Calculated properties

With DFT-PBEsol, we obtain for a sheet of HfSSe an ionization energy of 5.63 eV. With WC, we obtain for Zr3CuPd3Si2 (P-62m) a density of states within about 0.4 eV of the Fermi level of 0.539 states/eV per atom. With DFT (LDA), we obtain for a two-dimensional structure of B1 N1 (#187) (3 layers) an ionization energy of 6.06 eV. With PET-OMat-S (machine-learned potential), we obtain for the (001) surface of pyrite-type OsS2 (Pa-3) (11.3 Å film) a surface energy of 1.28 J/m2.